Computed values

| Formula | Space group | Method | Bulk elastic modulus [GPa] |
|---|---|---|---|
| La2ThScNi4 | No. 6 | DFT-r2SCAN | 79 |
| La2Ta2O7Cl2 | No. 12 | DFT-r2SCAN | 88 |
| LiSrYbAlSbSe2 | No. 194 | DFT-r2SCAN | 47 |
| SrBi4Ti4O15 | Cmc21 | DFT-r2SCAN | 88 |